DFT results

| Formula | Space group | Theory | Remark | Result |
|---|---|---|---|---|
| Np2AcO8 | C2/m, monoclinic | HSE06 hybrid DFT | - | calculated Eg^dir 0.36 eV |
| ZrMg4 | I4/mmm, tetragonal | r2SCAN meta-GGA | - | shear modulus G 33.1 GPa; E 81.4 GPa; Poisson coefficient 0.23; density 2.81 g/cc; K 49.6 GPa; AU 2.0 |
| PtLaSr2Ba | P4/mmm, tetragonal | r2SCAN meta-GGA | - | R at λ = 450 nm 44 %; R at λ = 550 nm 53 %; R at λ = 633 nm 51 %; R at λ = 650 nm 52 % |
| YCuAl2 | Cmcm | r2SCAN meta-GGA | - | elastic stiffness C11 114 GPa; elastic stiffness C12 86.1 GPa; elastic stiffness C13 50.2 GPa; elastic stiffness C22 125 GPa; elastic stiffness C23 62.2 GPa; elastic stiffness C33 179 GPa |
| LaLiPH | P4/nmm, tetragonal | r2SCAN shifted to the HSE06 gap | - | static refractive index n(0) 3.18; electronic contribution to the dielectric constant 10.1; index of refraction at 589 nm 4.14; long-wavelength birefringence 0.009; birefringence value (Δn) at λ = 589 nm 0.800; optical absorption edge at 1 μm⁻¹ (direct transitions only) 1.17 eV |
| tetragonal SrC2 | I4/mmm, tetragonal | r2SCAN meta-GGA | - | me* (DOS) 0.89 m0; effective density of states in the conduction band at room temperature 2.1e+19 per cm³; energy offset of the second conduction band from the first 4.32 eV; effective hole mass 3.1 m0; mh* (DOS) 5.1 m0; effective density of states in the valence band at room temperature 2.9e+20 per cm³ |
| InK2RbSb2 | Ibam, orthorhombic | r2SCAN+rVV10 | - | EFG Vzz (Sb) -23.9 ×10²¹ V/m²; ηQ(Sb) 0.28; modulus of the antimony nuclear quadrupole coupling e²Qq/h 314 MHz; highest-frequency Sb NQR line 92.7 MHz |
| ScPdAgAl | F-43m | r2SCAN meta-GGA | - | Im ε_inter at ħω = 3 eV 7.3; Im ε_inter at ħω = 5 eV 7.9 |
| PaAmO4 | P4/mmm | r2SCAN meta-GGA | - | electron band mass 1.50 m0 |
| SnZnTl2Br6 | R-3, rhombohedral | r2SCAN+rVV10 | - | enthalpy of formation -0.88 eV per atom |
| IrCuBaO5 | P-1, triclinic | r2SCAN meta-GGA | - | elastic stiffness C11 105 GPa; elastic stiffness C12 36.2 GPa; elastic stiffness C13 40.5 GPa; elastic stiffness C22 160 GPa; elastic stiffness C23 63.2 GPa; elastic stiffness C33 127 GPa |
| Al2Au3Mn | Cmmm, orthorhombic | r2SCAN meta-GGA | - | total DOS at the Fermi energy calculated with SOC 0.29 per eV per atom |
| SnTaNbO6 | P-31c | r2SCAN meta-GGA | - | valence-band separation Ev1 − Ev2 1.12 eV |
| Au2CaGe2 | I4/mmm, tetragonal | r2SCAN meta-GGA | - | average interband ε₂ between 800 and 2500 nm 14 |
| IrZrBa | P4/nmm, tetragonal | r2SCAN meta-GGA | - | NN Zr–Ir separation 2.69 Å; NN Ba–Ir separation 3.63 Å |
| BaSiO3 | R-3m, rhombohedral | r2SCAN shifted to the HSE06 gap | - | optical absorption edge at 1 μm⁻¹ (direct transitions only) 6.28 eV; calculated absorption onset energy minus bandgap 0.95 eV; optical absorption edge at 10 μm⁻¹ (direct transitions only) 7.69 eV; direct optical absorption coefficient α at λ = 589 nm 0.00 per μm; ideal PCE at 0.5 μm absorber thickness (direct transitions only) 0.0 % |
| CdTbRbTe3 | Cmcm, orthorhombic | r2SCAN+rVV10 | - | EFG Vzz (Rb) -0.49 ×10²¹ V/m²; ηQ(Rb) 0.17; modulus of the rubidium nuclear quadrupole coupling e²Qq/h 1.57 MHz; highest-frequency Rb NQR line 0.790 MHz; EFG Vzz (Cd) -4.89 ×10²¹ V/m²; ηQ(Cd) 0.51 |
| Ba3SbO | Pm-3m, cubic | r2SCAN+rVV10 | - | B0 46 GPa |
| Zn5Ag4Sc2 | Fmmm, orthorhombic | r2SCAN meta-GGA | - | Im ε_inter at ħω = 0.5 eV 87; Im ε_inter at ħω = 0.75 eV 53; Im ε_inter at ħω = 1 eV 40; Im ε_inter at ħω = 1.25 eV 28; Im ε_inter at ħω = 1.5 eV 22; Im ε_inter at ħω = 2 eV 14 |
| BaZnAsF | P4/nmm | r2SCAN+SOC | - | energy separation of the spin-split valence bands 0.00 meV; α (VB spin splitting) 0.00 eV Å; conduction-band spin splitting 0.00 meV; conduction band spin splitting parameter αc 0.00 eV Å |
| Ba3P4O13 | P-1, triclinic | r2SCAN shifted to the HSE06 gap | - | principal refractive index at 589 nm (20° from b) 1.64; RI at 589 nm (18° from the c axis) 1.64; refractive index at 589 nm for light polarized at 20° to a 1.65 |
| Al4Pt3PdLa2 | P-4m2, tetragonal | r2SCAN meta-GGA | elastically unstable | elastic stiffness C11 162 GPa; elastic stiffness C12 87.0 GPa; elastic stiffness C13 108 GPa; elastic stiffness C33 156 GPa; elastic stiffness C44 38.0 GPa; elastic stiffness C66 -3.3 GPa |
| WO2F2 | Cc | r2SCAN+rVV10 | - | EFG Vzz (W) 11.4 ×10²¹ V/m²; ηQ(W) 0.18 |
| Pt3Pd2Sb2 | C2/m, monoclinic | r2SCAN meta-GGA | - | Fermi-level DOS projected onto Pd 4d orbitals (per eV per Pd atom) 0.33; Fermi-level DOS projected onto Pt 5d orbitals (per eV per Pt atom) 0.30; Fermi-level DOS projected onto Sb 5s orbitals (per eV per Sb atom) 0.086; Fermi-level DOS projected onto Sb 5p orbitals (per eV per Sb atom) 0.34 |
| In4RhCoSr2 | Amm2, orthorhombic | r2SCAN meta-GGA | metallic, and in good metals electrons carry most of the heat | B/G 1.83; longitudinal sound velocity 3.49 km/s; shear sound velocity 1.96 km/s; Debye-averaged speed of sound 2.19 km/s; Debye temperature θD 224 K; minimum phonon thermal conductivity 0.49 W/(m K) |
| InVRh2 | P4/mmm, tetragonal | r2SCAN meta-GGA | metallic, and in good metals electrons carry most of the heat | B/G 2.44; longitudinal sound velocity 5.41 km/s; shear sound velocity 2.78 km/s; Debye-averaged speed of sound 3.12 km/s; Debye temperature θD 376 K; minimum phonon thermal conductivity 1.0 W/(m K) |
| Ru2NaK3O8 | C2/c, monoclinic | r2SCAN meta-GGA | - | elastic stiffness C44 15.0 GPa; elastic stiffness C55 14.0 GPa; elastic stiffness C66 19.0 GPa; elastic stiffness C15 -1.5 GPa; elastic stiffness C25 -5.3 GPa; elastic stiffness C35 -8.3 GPa |
| GaZn2NaSe4 | I-42m, tetragonal | r2SCAN+rVV10 shifted to the HSE06 gap | - | static refractive index n(0) 2.38; electronic contribution to the dielectric constant 5.66; index of refraction at 589 nm 2.55; long-wavelength birefringence 0.011; birefringence value (Δn) at λ = 589 nm 0.005; optical absorption edge at 1 μm⁻¹ (direct transitions only) 2.54 eV |
| Y3RuGa3Si2 | P-62m | r2SCAN meta-GGA | - | electronic DOS at the Fermi energy 0.34 per eV per atom |
| C13H10ClI2N | C2/c, monoclinic | r2SCAN+rVV10 | - | electron effective mass at 13° from the normal to the bc plane 0.73 m0; effective mass mn* for electrons 13° away from the c axis 3.2 m0 |
| Pb4Pt | P4/nbm, tetragonal | r2SCAN meta-GGA | - | volume-specific absorption cross-section σ_abs/V of a small sphere in H₂O (400–700 nm) 15 μm²/μm³; volume-specific absorption cross-section σ_abs/V of a small sphere in H₂O (700–1350 nm) 2.9 μm²/μm³ |
| Am2Ge | P-62m | r2SCAN meta-GGA | - | electronic DOS at the Fermi energy 0.81 per eV per atom |